Computed values

compound  symmetry  system  functional  remark  result
Ni8Fe3  C2/m, no. 12  -  HSE12s  -  mean density of states in a window of roughly ±0.4 eV centred on E_F 0.269 states/eV per atom
(110)-oriented ZnInScSe3 surface  Cmcm, no. 63  slab thickness = 3.7 Å  vdW-DF  -  electron affinity 3.63 eV
(10-10)-oriented PtSc6Se2 surface  P-62m, no. 189  slab thickness = 6.5 Å  r2SCAN meta-GGA  -  specific surface energy 0.75 J/m^2
Zr6In2N  Fm-3m  (111) surface, 20.6 Å film  optPBE-vdW  -  work function 4.24 eV
PdBaP  P-6m2, no. 187  neutral Pd vacancy, 24 atoms per supercell, pure elements as reference  r2SCAN meta-GGA  -  ΔE_f 1.23 eV
CaZnPb  P63mc  (11-20) surface, 11.8 Å film  PET-OMAD-S (machine-learned potential)  -  specific surface energy 0.75 J/m^2
Nb4Ta2Si5  C2/c, no. 15  neutral Nb vacancy (16-fold site), 44-atom simulation cell  r²SCAN+SOC  -  mean density of states in a window of roughly ±0.4 eV centred on E_F 0.442 states/eV per atom
Cr4Mo  I4/m, no. 87  -  DFT (PBEsol)  -  mean density of states in a window of roughly ±0.2 eV centred on E_F 0.729 states/eV per atom; VRH shear modulus G 120.6 GPa; Hill Young's modulus E_H 315.8 GPa; single-crystal elastic constant C11 455.7 GPa; single-crystal elastic constant C12 212.5 GPa; single-crystal elastic constant C13 162.6 GPa
Al3FeTi2  P63/mmc, no. 194  -  rMS-RPBEl  doubtful: it includes the strain energy of another functional's geometry  enthalpy of formation -0.34 eV/atom
(100)-oriented AgPSe surface  Pnma, no. 62  slab thickness = 6.1 Å  DFT-LDA  doubtful: it includes the strain energy of another functional's geometry  specific surface energy 0.30 J/m^2
Al2InSc4N7  R-3m, no. 166  -  r2SCAN meta-GGA  -  enthalpy of formation -1.56 eV/atom
IrBaAs2  Cmcm, no. 63  -  DFT (PBEsol)  -  mean density of states in a window of roughly ±0.2 eV centred on E_F 0.448 states/eV per atom; VRH shear modulus G 34.21 GPa; Hill Young's modulus E_H 90.60 GPa; VRH Poisson's ratio 0.324; aggregate compressional wave velocity V_P 3.826 km s⁻¹; polycrystalline transverse sound velocity 1.952 km s⁻¹
Mg2MnCl6  -  S substituting for Cl (next to 1 Mg and 2 Mn) in a sheet, 1 in 18  vdW-DF-cx  doubtful  ionization energy 5.99 eV
ZnAg2Sr  R3m, no. 160  -  MS-B86bl  doubtful: it includes the strain energy of another functional's geometry  enthalpy of formation -0.20 eV/atom
Pt3SnS4Se4  Cm, no. 8  -  rVV10  -  average spacing between neighboring layers 5.543 Å
(100)-oriented RhV surface  Cmmm, no. 65  slab thickness = 14.4 Å  r2SCAN meta-GGA  -  specific surface energy 3.13 J/m^2
Mg3RuRh2Sn3  P-62m  neutral Mg interstitial, 27-atom cell  r2SCAN meta-GGA  -  maximum host-atom displacement Δr_max 0.722 Å
Al2Cu4Co  R-3m, no. 166  Fe dopant on a Cu site (next to 12 Cu), Fe doping level: 25%  r2SCAN meta-GGA  -  lattice constant a 2.634 Å; cell parameter along the c axis 43.10 Å; average nearest-neighbor distance at the 12-coordinate dopant site 2.607 Å; relative change in volume per atom 0.916 %
digallium pentatelluride (Ga2Te5)  I4/m, no. 87  Ti dopant on a Te site (4-fold site), 1 out of 40  HSE06 hybrid DFT  -  substitution energy E_sub -1.02 eV
MoPt4  I4/mmm  -  r²SCAN+SOC  -  calculated energy band gap 0.00 eV
(100)-oriented PdHf2Ge2 surface  P4/mbm, no. 127  slab thickness = 6.5 Å  DFT-LDA  -  work function 3.98 eV
(010)-oriented Al4Mg2Sr3 surface  C2/m, no. 12  slab thickness = 9.6 Å  DFT (PBEsol)  -  mean nearest-neighbor separation 2.937 Å; slab thickness between the outermost nuclei 7.392 Å; min. internuclear distance 2.629 Å
PtRh3Ca2  R-3m, no. 166  Sr dopant on a Ca site, 1 out of 8  rev-vdW-DF2  -  mean density of states in a window of roughly ±0.4 eV centred on E_F 0.867 states/eV per atom
(100)-oriented Ga5Mn2Ti surface  I4/mmm, no. 139  slab thickness = 3.8 Å  vdW-DF-C09  doubtful: it includes the strain energy of another functional's geometry  specific surface energy 1.85 J/m^2